Calculated properties

DFT-HSE06 predicts that the carbon-carbon pair (C_N–C_N) in h-BN (at the measured lattice, charge +1, spin 1/2, about C2v symmetry, nucleus: B with 2 N at 1.42 to 1.44 Å and 1 C at 1.54 Å, 1.54 Å from the atom with the most spin, mean of 2 alike) (remark: in a test radical the isotropic part was over 25% off the all-electron value) has a ¹¹B isotropic HFCC of -11.8 MHz and an axial part b of the boron-11 hyperfine tensor (where A∥ = a + 2b) of 0.64 MHz.